First-principles data

| compound | system | method | remark | ΔEB(O 1s, initial state) with respect to the pristine-film O average [eV] | change in the atom's initial-state O 1s binding energy on introducing the defect [eV] |
|---|---|---|---|---|---|
| non-crystalline InGaZnO4 formed by cooling at 270 kelvin per picosecond | O atom (bonded to 2 Ga and 1 Zn; 3.47 Å from the defect) at interstitial H (charge -1; as a hydroxyl; nearest metals Ga at 2.4 Å, In at 2.5 Å, Zn at 2.5 Å, In at 2.8 Å and In at 2.8 Å) | r²SCAN | not checked against measurements; a learned potential made the glass; metals trap two of the electrons, and in HSE06 such forms are almost never as stable as charge +1; includes a lasting rearrangement of the glass; without the cell's charged background, about 0.2 eV higher per unit of positive charge; with the core hole its sign may differ | -0.25 | -0.31 |